DFT results

* Mo(NtBu)2(NMe2)2 adsorbed on TiN(111), with a full layer of O in the places of the next N, coverage 0.68 per nm², intact: r2SCAN+rVV10 (remark: an idealized termination; a bond of the surface opens) adsorption-induced deformation energy of the surface 1.47 eV, E_def(adsorbate) 0.51 eV, interaction energy between the deformed adsorbate and the deformed surface -3.94 eV, non-local van der Waals contribution to the adsorption energy -0.80 eV
* polar orthorhombic ZrO2 with Ce substituting for 6.25% of the cations, (111) film, -2% biaxial strain, Zr30Ce2O64 SQS cell, homogeneous polarization switching via Pbcm with O crossing the cation planes: LDA (remark: not checked against measurements) transition-state energy for polarization switching, relative to the initial polar state 115.7 meV per formula unit, energy difference between the reversed and initial states at fixed dopant positions 5.4 meV per formula unit, half the switched polarization along c 66.6 μC/cm²
* hydroxylated monoclinic ZrO2(-111), with 4.5 bridging OH per nm², reaction MoCl5 → MoCl4* + Cl* at a full inhibitor layer of bis(dimethylamino)dimethylsilane (bound by SiMe2(NMe2)2 + H* → SiC4H12N* + C2H7N; 2.3 per nm²), 1.33 nm² cell, gas at 10 Pa: transition-state theory on HSE06-D3(BJ)//r2SCAN+rVV10 (remark: not checked against measurements; from a constrained structure, not a true saddle; the reference layer relaxed to a lower form; with estimated vibrations) log10 of the forward rate constant from the adsorbed state (s⁻¹) at 400 °C -15.8
* hydroxylated α-cristobalite SiO2(101) (single silanols, 4.9 OH/nm²), C atom (in C10H31N5Ta; bonded to 3 H and N; one of 10 alike) of reacted Ta(NMe2)5 (turned into C10H31N5Ta (with H from the slab, on O)), at a coverage of 0.61/nm²: PBEsol ΔSCF on r2SCAN+rVV10 geometries (remark: its lab check passed, but had no case like this; other products may be lower) C 1s BE (vs. E_vac of the adsorbate-free surface, one-point calibration to experiment) 290.83 eV
* amorphous Al2O3 film surface with an areal OH density of 7.2/nm², reaction O-H* + acetone → O-(acetone·H)*, lateral cell area: 1.11 nm²: r2SCAN+rVV10 (remark: this method missed its lab check on barriers; one patch of a glass that a learned potential made; the slab has a lower form) ΔE‡ relative to the separated reactants 0.00 eV
* bare W(110), methoxo(methyl)bis(methylcyclopentadienyl)hafnium adsorbed on a full inhibitor layer of acetic acid (bound by AcOH → C2H3O2* + ½ H2; 7.4 per nm²), less one molecule per cell,, 1.48 nm² cell, gas at 10 Pa: transition-state theory on rev-vdW-DF2//r2SCAN+rVV10 (remark: not checked against measurements; with estimated vibrations) log10 θeq of the intact molecule at 250 °C, neglecting reactions -11.4
* cubic CoSi2 in Fm-3m, #225, unsupported (111) film with a thickness of 3.07 nm, made, 30-atomic-layer slab, both surfaces Si-terminated, unrelaxed spacing of 0.77 Å to the subsurface Co layer, ordered N adlayer (8.2 atoms/nm²) on the top surface, T = 300 K, transport along [1-21]: RPBE on rescaled r2SCAN geometries (remark: not checked against measurements) G_ball/W (ΔEF = -0.2 eV) 29.9 G₀/nm, G_ball/W (ΔEF = -0.1 eV) 28.8 G₀/nm, G_ball/W (ΔEF = +0.1 eV) 25.8 G₀/nm, G_ball/W (ΔEF = +0.2 eV) 24.0 G₀/nm
* otherwise H-passivated Si(001)-2×1 surface with rebonded SB steps, reaction B(CH3)3(g) → B(CH3)2* + CH3* (dissociative adsorption) at two neighbouring rebonded atoms at a step's foot (bare Si and bare Si), 4.73 nm² slab cell: transition-state theory on ωB97M-V//r2SCAN+rVV10 (remark: r2SCAN+rVV10 missed its lab check on barriers) log₁₀ of the first-order rate constant for reaction from the adsorbed state, in s⁻¹, at 800 °C 12.1, log₁₀ of the first-order rate constant for reaction from the adsorbed state, in s⁻¹, at 1000 °C 12.2
* anatase TiO2, Gd_Ti: r2SCAN with HSE06 band edges (remark: a further charge may be stable; this method missed its lab check) only stable charge state q -1 e
* isolated neutral Na–Sr diatomic system, lowest-lying state found, rV(r)/(Z_1Z_2) in atomic units: scalar-relativistic r2SCAN (remark: not checked against measurements) Coulomb screening factor for atoms 3 Å apart 6.48e-05, Coulomb screening factor for atoms 3.25 Å apart -7.75e-05, Coulomb screening factor for atoms 3.5 Å apart -0.000164
* amorphous In-Ga-Zn-O (In:Ga:Zn = 1:1:4), Zn atom (bonded to 4 O; to 5 O without the defect; 2.56 Å from the defect) at an O vacancy holding one H (charge -1; as H on metal; the missing O was bonded to 1 Ga and 3 Zn; nearest metals Ga at 1.7 Å, Zn at 2.0 Å, Zn at 2.5 Å, Zn at 2.6 Å and Zn at 3.3 Å): r2SCAN (remark: such values missed their lab check; a learned potential made the glass; it may ionize in a larger cell; metals trap two of the electrons, and in HSE06 such forms are almost never as stable as charge +1; includes a lasting rearrangement of the glass) ⁶⁷Zn quadrupolar coupling constant C_Q 27.8 MHz, ηQ 0.66
* C54 TiSi2(001) / 4 atomic planes of hcp Ti(0001) / bcc Mo(110) junction, stacked bottom to top, 7:19:21 surface unit cells, max. strain 2.9%, successive twists of 11° and 0° between close-packed directions, a < b < c setting: PBEsol (remark: the same calculation in r2SCAN missed its lab check; an idealized interface; a lower structure may exist) work of adhesion (between the lower TiSi2 and the Ti) 4.04 J/m², Wad (Ti/upper Mo) 5.06 J/m2
* bare Pt(111), reaction MoO2Cl2 → MoO2Cl* + Cl* at a full inhibitor layer of (dimethylamino)trimethylsilane (bound by SiMe3(NMe2) → SiC5H14N* + ½ H2; 1.8 per nm²), less one molecule per cell,, 1.67 nm² cell, gas at 10 Pa: transition-state theory on r2SCAN+rVV10 (remark: not checked against measurements; an unconfirmed saddle; the product can fall back, so it assumes a further step that takes 1 s; with estimated vibrations) log10(r_net / s⁻¹) per site at 250 °C, competing reactions neglected 4.2, log10(r_net / s⁻¹) per site at 400 °C, competing reactions neglected 3.0, log10(r_net / s⁻¹) per site at 550 °C, competing reactions neglected 0.1
* gas-phase reaction WF6 → WF5 + F: a collision-limit estimate on CCSD(T)//PBE0-D3(BJ) (remark: not checked against measurements) common logarithm of an upper bound on the high-pressure-limit rate constant in s⁻¹ at 200 °C -35.2, common logarithm of an upper bound on the high-pressure-limit rate constant in s⁻¹ at 300 °C -25.7, common logarithm of an upper bound on the high-pressure-limit rate constant in s⁻¹ at 400 °C -19.1
* amorphous In-Ga-Zn-O (In:Ga:Zn = 1:3:2), Zn atom (bonded to 4 O; 3.50 Å from the defect) at an O vacancy (charge +2; the missing O was bonded to 1 In, 1 Ga and 1 Zn; nearest metals Zn at 2.4 Å, In at 2.9 Å, Ga at 3.2 Å, Ga at 3.3 Å and Ga at 3.4 Å): r2SCAN (remark: such values missed their lab check; a learned potential made the glass) ⁶⁷Zn quadrupolar coupling constant C_Q -17.3 MHz, ηQ 0.71
* isolated neutral B–Ta diatomic system, for the lowest state found, signed by the polarity of the tantalum end: scalar-relativistic r2SCAN electric dipole moment μ(r = 0.15 Å) 0.18 D, electric dipole moment μ(r = 0.2 Å) 0.23 D, electric dipole moment μ(r = 0.25 Å) 0.76 D, electric dipole moment μ(r = 0.3 Å) 0.95 D, electric dipole moment μ(r = 0.35 Å) 1.05 D, electric dipole moment μ(r = 0.4 Å) 1.08 D
* bare Ru(0001), Al atom (bonded to 2 C, and to 3 Ru of the surface) of intact adsorbed AlHMe2, coverage 0.99 per nm²: PBEsol ΔSCF on r2SCAN+rVV10 geometries (remark: its lab check passed, but had no case like this; its calibration, in a metal, may not carry over; at best metastable, as a reacted form is lower) Al 2p3/2 XPS peak position on a Fermi-referenced binding-energy scale calibrated with one measured line 72.36 eV
* cubic Ag in Fm-3m, #225, unsupported (111) film with a thickness of 0.95 nm, made, 4 monolayers: r2SCAN (remark: this method missed its lab check on elements' work functions) work function 4.46 eV
* silicon dangling bond with two O back-bonds and one Si back-bond near the SiO2/Si(110) interface, 1.4 Å into the amorphous SiO2 from interface 1, total charge 0, reaction: Si-H → H in one of that atom's back bonds: r2SCAN (remark: one path at one site in one model; the bonds that change differ from those named; a lower spin state wasn't relaxed; only H's modes are counted; the same calculation in HSE06 missed its lab check) ZPE(TS) − ZPE(initial state), H isotope -0.058 eV, change in forward barrier height due to zero-point energy, deuterated -0.041 eV, ΔZPE‡_rev (H) -0.036 eV, zero-point energy correction to the reverse barrier for deuterium -0.025 eV, zero-point energy of the products minus that of the reactants, with hydrogen -0.022 eV, reaction ZPE change, products minus reactants, with D -0.015 eV
* cubic RuSi in Pm-3m, #221, (110) face, 16.5 Å thick slab, relaxed (1×1) surface cell, cleaved between planes 2.06 Å apart, both surfaces terminated by Ru and Si, Ru atom 0.15 Å below the topmost atom: r2SCAN outward displacement from the ideal bulk position -0.09 Å, in-plane displacement from the bulk position 0.00 Å, Bader effective charge Q -0.75 e, shortest Ru-Si interatomic distance 2.41 Å
* adsorbed acac layer on Ni/Si-terminated NiSi(111), 1.16 nm² cell, acac: acetylacetonate: r2SCAN+rVV10//rev-vdW-DF2 (remark: not checked against measurements; a wider cell binds a lone adsorbate more strongly) coverage-dependent average formation energy per adsorbate, θ = 0.9 nm⁻², relative to CH4, H2O and H2 in the gas phase 3.64 eV
* wurtzite CoO(0001) with 5.7 bridging OH per nm² (a model of cobalt's native oxide), reaction Hf(NEtMe)4 → Hf(NEtMe)3* + NEtMe* (with further changes of bonds; Hf(NEtMe)4 = tetrakis(ethylmethylamido)hafnium), 1.40 nm² cell, gas at 10 Pa: transition-state theory on optB88-vdW//r2SCAN+rVV10 (remark: r2SCAN+rVV10 missed its lab check on sticking probabilities; a higher saddle may lie on the way; includes a rearrangement of the surface; other bonds change too; the product can fall back, so it assumes a further step that takes 1 s; this method nearly closes the oxide's gap; with estimated vibrations) log10(r_net / s⁻¹) per site at 150 °C, competing reactions neglected 4.1, log10(r_net / s⁻¹) per site at 250 °C, competing reactions neglected 4.1, log10(r_net / s⁻¹) per site at 350 °C, competing reactions neglected 3.3, log10(r_net / s⁻¹) per site at 450 °C, competing reactions neglected 0.2
* SiH3Cl on the Si-terminated (10-12) surface of NbSi2: optB88-vdW//rev-vdW-DF2 (remark: the same calculation in rev-vdW-DF2 missed its lab check; some starts fell apart, so it may be short-lived) adsorption energy E_ads (negative = bound) -0.84 eV, formation energy w.r.t. SiH4(g) + HCl(g) + H2(g) -1.63 eV
* gaseous GeF2Cl, name: chlorodifluorogermyl radical: ωB97X-D3(BJ) Hirshfeld atomic charge of Ge 0.54 e, Hirshfeld net atomic charge on each fluorine -0.22 e, Hirshfeld atomic charge of Cl -0.10 e, Hirshfeld ρs(Ge) 0.65, Hirshfeld ρs per F atom 0.09, Hirshfeld ρs(Cl) 0.17